First-principles data

compound; space group; method; result
triclinic Sn₅Pb₃S₂Se₂Te₄; P1, No. 1; GGA-PBEsol; mean distance from Sn to its 6 nearest neighbours 3.062 Å
orthorhombic SnGeSi₂O₈; Immm, No. 71; r²SCAN; mean distance from Sn to its 6 nearest neighbours 2.005 Å
orthorhombic V₂SnMoO₈; Immm, No. 71; GGA-PBEsol; mean distance from Sn to its 6 nearest neighbours 2.065 Å
monoclinic Sr₂ZrSnO₆; C2/m, No. 12; GGA-PBEsol; "mean distance from Sn to its 6 nearest neighbours 2.064 Å; mean distance from Zr to its 6 nearest neighbours 2.078 Å"
SnGeSi6O16; Fmmm; GGA-PBE; mean distance from Sn to its 6 nearest neighbours 1.994 Å
VSn2MoO8; Imm2; GGA-PBEsol; mean distance from Sn to its 6 nearest neighbours 2.068 Å
Sn2GeSiO8; C2/m; GGA-PBE; mean distance from Sn to its 6 nearest neighbours 2.067 Å
triclinic SnGe₂SiO₈; P1̄, No. 2; GGA-PBEsol; mean distance from Sn to its 6 nearest neighbours 2.030 Å
Zn2SnGeO6; C2/m; GGA-PBEsol; "mean distance from Sn to its 6 nearest neighbours 2.076 Å; mean distance from Ge to its 6 nearest neighbours 1.936 Å"
Hf2Sn2Se3S5; Cm; PBE+D3(BJ); "mean distance from Sn to its 6 nearest neighbours 2.652 Å; mean distance from Hf to its 6 nearest neighbours 2.593 Å"
monoclinic HfSnW₂O₁₀; Pm, No. 6; r²SCAN; "mean distance from Sn to its 6 nearest neighbours 2.084 Å; mean distance from Hf to its 6 nearest neighbours 2.073 Å"
Rb2CaSnCl5Br; Amm2; GGA-PBEsol; mean distance from Sn to its 6 nearest neighbours 2.785 Å
monoclinic SbSn₂; P2, No. 3; GGA-PBEsol; mean distance from Sn to its 6 nearest neighbours 3.076 Å
HfTi2SnO8; Imm2; r²SCAN; mean distance from Sn to its 6 nearest neighbours 2.060 Å
orthorhombic HfSnGeSiO₈; Pmmm, No. 47; GGA-PBEsol; mean distance from Sn to its 6 nearest neighbours 2.023 Å